crystal; case; method; remark; result
dissociation step *Mo(PF3)2 → *Mo(PF3) + *PF3 on the (110) facet of Mo; -; harmonic transition-state theory on RPBE//rev-vdW-DF2; only an estimate, as no saddle converged; "log10 k_f(200 °C) in s⁻¹ 7.9; log10 k_f(300 °C) in s⁻¹ 8.7; log10 k_f(400 °C) in s⁻¹ 9.3; log10 of the reverse rate coefficient in s⁻¹ per surface site at 300 °C, for unit coverages of the reacting species 11.4"
dissociation of adsorbed CH3NCH into adsorbed CH3NC and H on the Al/Ir-terminated IrAl(110) surface; -; harmonic transition-state theory on RPBE//rev-vdW-DF2; -; "log10 k_f(200 °C) in s⁻¹ 2.3; log10 k_f(300 °C) in s⁻¹ 4.2; log10 k_f(400 °C) in s⁻¹ 5.6; log10 of the reverse rate coefficient in s⁻¹ per surface site at 300 °C, for unit coverages of the reacting species -3.7"
SiI2OC(CH3)(CHC(CH3)(O))* → SiIOC(CH3)(CHC(CH3)(O))* + I* on the Si-terminated (011) surface of MnP-type RhSi (b < a < c); -; harmonic transition-state theory on RPBE//rev-vdW-DF2; the barrier may be too low, as DFT didn't follow the whole path; "log10 k_f(200 °C) in s⁻¹ 9.6; log10 k_f(300 °C) in s⁻¹ 10.0; log10 k_f(400 °C) in s⁻¹ 10.4; log10 of the reverse rate coefficient in s⁻¹ per surface site at 300 °C, for unit coverages of the reacting species 4.8"
dissociation step *Ir(CO)2 → *Ir(CO) + *CO on the (111) facet of Ir; -; harmonic transition-state theory on r2SCAN+rVV10//rev-vdW-DF2; the same calculation in rev-vdW-DF2 missed its lab check on barriers; "log10 k_f(200 °C) in s⁻¹ 10.0; log10 k_f(300 °C) in s⁻¹ 10.4; log10 k_f(400 °C) in s⁻¹ 10.7; log10 of the reverse rate coefficient in s⁻¹ per surface site at 300 °C, for unit coverages of the reacting species 9.5"
the reaction Ru(dmbd)* → Ru(CH3C(CH)C(CH2)CH3)* + H* on Ru/Si-terminated CsCl-type RuSi(110); dmbd: 2,3-dimethylbutadiene; harmonic transition-state theory on r2SCAN+rVV10//rev-vdW-DF2; the same calculation in rev-vdW-DF2 missed its lab check on barriers; "log10 k_f(200 °C) in s⁻¹ 2.7; log10 k_f(300 °C) in s⁻¹ 4.5; log10 k_f(400 °C) in s⁻¹ 5.8; log10 of the reverse rate coefficient in s⁻¹ per surface site at 300 °C, for unit coverages of the reacting species 8.8"
the reaction AlCl3* → AlCl2* + Cl* on Al-terminated γ-TiAl(110); -; harmonic transition-state theory on r2SCAN+rVV10//rev-vdW-DF2; "the same calculation in rev-vdW-DF2 missed its lab check on barriers; the slab's lower magnetic state isn't used"; "log10 k_f(200 °C) in s⁻¹ 9.9; log10 k_f(300 °C) in s⁻¹ 10.4; log10 k_f(400 °C) in s⁻¹ 10.8; log10 of the reverse rate coefficient in s⁻¹ per surface site at 300 °C, for unit coverages of the reacting species 11.7; log10 of the reactive sticking probability at 300 °C 0.0"
elementary step Ta(HBr)(NH)(ad) → Ta(NH)(ad) + HBr(ad) on ε-TaN(10-11) terminated by N atoms; -; harmonic transition-state theory on r2SCAN+rVV10//rev-vdW-DF2; the same calculation in rev-vdW-DF2 missed its lab check on barriers; "log10 k_f(200 °C) in s⁻¹ 10.8; log10 k_f(300 °C) in s⁻¹ 11.2; log10 k_f(400 °C) in s⁻¹ 11.4; log10 of the reverse rate coefficient in s⁻¹ per surface site at 300 °C, for unit coverages of the reacting species 9.4"
reaction IrCl(CO)(a) → Ir(CO)(a) + Cl(a) on IrSi(011), Si termination, b < a < c axis convention; -; harmonic transition-state theory on optB88-vdW//rev-vdW-DF2; the same calculation in rev-vdW-DF2 missed its lab check on barriers; "log10 k_f(200 °C) in s⁻¹ 8.4; log10 k_f(300 °C) in s⁻¹ 9.1; log10 k_f(400 °C) in s⁻¹ 9.6; log10 of the reverse rate coefficient in s⁻¹ per surface site at 300 °C, for unit coverages of the reacting species 6.2"